Simulation summary

Formula  Functional  Remark  Valence band maximum relative to the vacuum level [eV]  Conduction band minimum relative to the vacuum level [eV]
hydroxylated wurtzite ZnO(0001), with 5.6 bridging OH per nm²  r²SCAN+rVV10  the slab has an unscreened polarization field; a thin slab's edges, which may be those of its other face  -4.23  -2.66